First-principles data

## Ni1 O1 Zr3 (space group Cmcm, #63), +0.75% biaxial strain parallel to (010)
r²SCAN results
remark: doubtful: the average over energy may be far from the value at the Fermi level itself, and can even change the other way
mean density of states in a window of roughly ±0.2 eV centred on EF: 0.662 states/eV per atom

## Ag4 Ge3 Sr1 (space group P4/mmm, #123)
r²SCAN results
mean density of states in a window of roughly ±0.2 eV centred on EF: 0.350 states/eV per atom

## PdO2F5 (space group P1), -2.4% uniaxial strain along [001]
LDA results
mean density of states in a window of roughly ±0.2 eV centred on EF: 0.613 states/eV per atom

## Al1 Au2 Ca1 (space group P6₃/mmc, #194)
PBEsol results
mean density of states in a window of roughly ±0.2 eV centred on EF: 0.370 states/eV per atom

## YPdSi (space group P63/mmc)
LDA results
mean density of states in a window of roughly ±0.2 eV centred on EF: 0.599 states/eV per atom

## Ag1 Cd1 Cu1 Y1 (space group F4̄3m, #216)
r²SCAN results
mean density of states in a window of roughly ±0.2 eV centred on EF: 0.653 states/eV per atom
mean Fermi velocity ⟨vF⟩: 5.291 10⁵ m/s

## Ir1 Ni4 (space group Immm, #71)
vdW-DF-C09 results
mean density of states in a window of roughly ±0.2 eV centred on EF: 1.764 states/eV per atom
DOS spin polarization near EF: -28.95 %
highest spin moment of any atom: 0.593 Bohr magnetons

## Hf4 In5 Zn1 (space group P4/mmm, #123)
LDA results
mean density of states in a window of roughly ±0.2 eV centred on EF: 0.551 states/eV per atom

## ordered IrGe₀.₄Si₀.₆ (space group P2/m, #10), external pressure of 4.5 GPa
revTPSS results
mean density of states in a window of roughly ±0.2 eV centred on EF: 0.343 states/eV per atom

## Cd1 Mo1 Zr2 (space group P4/mmm, #123)
vdW-DF-C09 results
mean density of states in a window of roughly ±0.2 eV centred on EF: 0.845 states/eV per atom

## Al1 Ga1 In1 Ir2 Pd1 Ta3 (space group Pm, #6), under uniaxial strain of -1.5% in the [001] direction
PBEsol results
mean density of states in a window of roughly ±0.2 eV centred on EF: 0.462 states/eV per atom
strain energy: 2.794 meV atom⁻¹
σ_uniaxial (tensile > 0): -3.618 GPa

## Ga1 Mg1 Pd6 (space group P4/mmm, #123)
r²SCAN results
mean density of states in a window of roughly ±0.2 eV centred on EF: 0.938 states/eV per atom
isotropic shear modulus μ (Hill approximation): 35.36 GPa
polycrystalline Young's modulus (Hill): 98.70 GPa
C11: 172.1 GPa
C12: 147.7 GPa
C13: 149.2 GPa

## Al1 Cu3 Ta1 (space group Cmcm, #63)
r²SCAN results
mean density of states in a window of roughly ±0.2 eV centred on EF: 0.347 states/eV per atom
isotropic shear modulus μ (Hill approximation): 60.07 GPa
polycrystalline Young's modulus (Hill): 161.6 GPa
Poisson's ratio (Voigt–Reuss–Hill average): 0.345
longitudinal wave speed cL in a polycrystal: 5.064 km/s
polycrystalline shear wave velocity: 2.462 km/s

## Hg4 S1 Se2 Te1 (space group P4mm, #99)
LDA results
mean density of states in a window of roughly ±0.2 eV centred on EF: 0.478 states/eV per atom

## Co1 Nb1 V4 (space group F4̄3m, #216)
optPBE-vdW results
mean density of states in a window of roughly ±0.2 eV centred on EF: 1.300 states/eV per atom
DOS spin polarization near EF: 4.40 %
highest spin moment of any atom: 1.271 Bohr magnetons

## Au3 Mg4 (space group I4/mmm, #139)
WC results
mean density of states in a window of roughly ±0.2 eV centred on EF: 0.315 states/eV per atom

## Ca1 Pt3 Si2 (space group P6/mmm, #191), at the lattice parameters of CaNi₃Si₂
PBEsol results
mean density of states in a window of roughly ±0.2 eV centred on EF: 0.337 states/eV per atom
isotropic shear modulus μ (Hill approximation): 154.1 GPa
polycrystalline Young's modulus (Hill): 411.1 GPa
C11: 574.3 GPa
C12: 278.0 GPa
C13: 327.7 GPa

## Ni1 Pt3 (space group P4/mmm, #123), under uniaxial strain of +1.6% in the [001] direction
PBEsol results
mean density of states in a window of roughly ±0.2 eV centred on EF: 1.481 states/eV per atom
mean Fermi velocity ⟨vF⟩: 3.274 10⁵ m/s
DOS spin polarization near EF: -25.56 %
highest spin moment of any atom: 0.820 Bohr magnetons
strain energy: 1.729 meV atom⁻¹
σ_uniaxial (tensile > 0): 2.677 GPa

## HfAu2 (space group I4/mmm), at 3 GPa
LDA results
mean density of states in a window of roughly ±0.2 eV centred on EF: 0.491 states/eV per atom
mean Fermi velocity ⟨vF⟩: 3.033 10⁵ m/s

## Cr3 Ga1 Rh1 V3 (space group R3, #146)
LDA results
mean density of states in a window of roughly ±0.2 eV centred on EF: 1.489 states/eV per atom

## Cu1 Mn3 (space group Pmmn, #59)
PBEsol results
remark: doubtful
mean density of states in a window of roughly ±0.2 eV centred on EF: 1.047 states/eV per atom
DOS spin polarization near EF: 17.34 %
highest spin moment of any atom: 1.201 Bohr magnetons

## Co4 Ir2 Mo1 Nb1 (space group Amm2, #38)
HSE06 results
mean density of states in a window of roughly ±0.2 eV centred on EF: 0.305 states/eV per atom
DOS spin polarization near EF: 51.47 %
highest spin moment of any atom: 2.246 Bohr magnetons

## Au1 Mn2 Ru1 Sb2 (space group P4̄m2, #115), under uniaxial strain of +3% in the [110] direction
PBEsol+SOC results
mean density of states in a window of roughly ±0.2 eV centred on EF: 0.505 states/eV per atom
highest spin moment of any atom: 3.578 Bohr magnetons
magnitude of the largest atomic orbital magnetic moment: 0.066 Bohr magnetons

## Fe2 Ni4 Pd1 Pt1 (space group P4/mmm, #123)
LDA results
mean density of states in a window of roughly ±0.2 eV centred on EF: 0.874 states/eV per atom
DOS spin polarization near EF: -59.36 %
highest spin moment of any atom: 2.960 Bohr magnetons
E_MAE (easy axis > 0): -0.015 meV atom⁻¹
magnetocrystalline anisotropy energy per unit volume (positive values favor an easy axis): -0.212 MJ/m³
orbital moment m_orb of the most strongly magnetic element: 0.078 Bohr magnetons

## Hf3SnC4 (space group Pm)
r²SCAN results
mean density of states in a window of roughly ±0.2 eV centred on EF: 0.320 states/eV per atom

## URhGa (space group P-62m)
PBEsol results
mean density of states in a window of roughly ±0.2 eV centred on EF: 1.639 states/eV per atom
DOS spin polarization near EF: 51.64 %
highest spin moment of any atom: 1.531 Bohr magnetons

## Ag1 Co3 Ir1 (space group R3m, #160)
r²SCAN results
remark: doubtful: two programs disagree under PBEsol
mean density of states in a window of roughly ±0.2 eV centred on EF: 0.821 states/eV per atom

## Co1 Hf2 (space group I4/mcm, #140)
r²SCAN results
mean density of states in a window of roughly ±0.2 eV centred on EF: 0.936 states/eV per atom
isotropic shear modulus μ (Hill approximation): 36.37 GPa
polycrystalline Young's modulus (Hill): 100.5 GPa
C11: 197.2 GPa
C12: 172.3 GPa
C13: 75.27 GPa

## Fe1 Ga1 Ir1 Pd1 (space group F4̄3m, #216)
optB88-vdW results
mean density of states in a window of roughly ±0.2 eV centred on EF: 0.917 states/eV per atom
mean Fermi velocity ⟨vF⟩: 2.399 10⁵ m/s
DOS spin polarization near EF: -65.81 %
highest spin moment of any atom: 2.945 Bohr magnetons

## UOs2 (space group Fd-3m)
PBEsol results
mean density of states in a window of roughly ±0.2 eV centred on EF: 1.974 states/eV per atom
DOS spin polarization near EF: 11.71 %
highest spin moment of any atom: 1.130 Bohr magnetons

## Co1 Nb1 Si2 Zr1 (space group C2/m, #12)
PBEsol results
mean density of states in a window of roughly ±0.2 eV centred on EF: 0.517 states/eV per atom

## B2 Ga2 N3 P1 (space group P3m1, #156)
rev-vdW-DF2 results
mean density of states in a window of roughly ±0.2 eV centred on EF: 0.154 states/eV per atom